Calculated properties

Calculations on V₃MnPd₁₂ (space group #123) with r²SCAN yield a 11 component of the elastic stiffness tensor in Voigt notation of 237 GPa, a 12 component of the elastic stiffness tensor in Voigt notation of 151 GPa, a 13 component of the elastic stiffness tensor in Voigt notation of 144 GPa, a 33 component of the elastic stiffness tensor in Voigt notation of 232 GPa, a 44 component of the elastic stiffness tensor in Voigt notation of 101 GPa and a 66 component of the elastic stiffness tensor in Voigt notation of 107 GPa. Calculations on TaCrGaC (space group P63mc) with r²SCAN yield a CIELAB lightness L* of 77, an a* of -2, a colour coordinate b* of 4 and a chroma in the CIE L*a*b* colour space of 4. With r²SCAN shifted to the HSE06 gap, we obtain for SrTh(CN2)3 (space group R3) an absorption threshold for vertical transitions at α = 1 μm⁻¹ of 5.01 eV, a computed absorption onset relative to the band gap of 0.26 eV, an absorption threshold for vertical transitions at α = 10 μm⁻¹ of 5.25 eV, an optical absorption coefficient for vertical transitions at a wavelength of 589 nm of 0.00 per μm and an ideal PCE at 0.5 μm absorber thickness (direct transitions only) of 0.0 %. Calculations on Ba₆SbS₂Cl₃ (space group #12) with r²SCAN+rVV10 yield an ε2^inter(0.5 eV) of 2.7, an ε2^inter(0.75 eV) of 1.3, an ε2^inter(1 eV) of 0.69, an ε2^inter(1.25 eV) of 0.35, an ε2^inter(1.5 eV) of 0.31 and an ε2^inter(2 eV) of 0.53. With r²SCAN, we obtain for Sc₄MgRh₂Ga (space group #166) a ⟨ε2^inter⟩ (800–2500 nm) of 36. With r²SCAN+rVV10, we obtain for Y₆ZnBi₂ (space group #189) a μ_0M_s of 0.28 T and a spin polarization of the density of states at the Fermi level of 44 %. With r²SCAN+rVV10, we obtain for C₁₃H₁₅CdI₂N₅ (space group #2) a convex hull distance ΔE_hull of 199 meV per atom, a cohesive energy (E_coh) of 4.63 eV per atom, a mass density of 2.39 g/cc and a SOC-corrected formation energy of -0.083 eV per atom. Calculations on AlPSe3 (space group C2/m) with r²SCAN+rVV10 yield an Al 3p electron count per atom (filled states) of 1.7, a P 3p electron count per atom (filled states) of 3.0, a Se 4p electron count per atom (filled states) of 4.4 and a VBM-referenced center of mass of the occupied Se 4p partial DOS of -2.86 eV. With HSE06, we obtain for Na₄CaH₆ (space group #63) a computed band gap Eg of 4.14 eV. Calculations on Cs₂PdBr₄Cl₂ (space group #139) with r²SCAN+rVV10 yield a hole effective mass in the ab plane of 0.81 m₀. Calculations on Rb₄CaCd₃Cl₁₂ (space group #229) with r²SCAN+rVV10 yield an energy separation between the two highest valence bands of 0.24 eV. With r²SCAN, we obtain for Sr2InGa3 (space group Cm) a Ga 4p electron count per atom (filled states) of 2.5 and an occupied Ga 4p band centre relative to EF of -2.70 eV. With r²SCAN, we obtain for Ti₃Au₅ (space group #123) a formation energy per atom of -0.46 eV per atom. With HSE06, we obtain for Zn₃InGaO₆ (space group #8) a computed band gap Eg of 2.71 eV. When Zn3InGaO6 (amorphous) is measured, the optical gap is 2.95 eV (298 K, nominal target composition, film Zn content differs, Tauc plot). Calculations on Fe₂CoCuN (space group #123) with r²SCAN yield a net magnetic moment μ of 1.40 μB per atom. With r²SCAN+rVV10, we obtain for Cs₂RbK₃I₆ (space group #12) a magnitude of CQ(Rb) of 3.58 MHz and a position of the highest-frequency peak in the rubidium NQR spectrum of 1.86 MHz.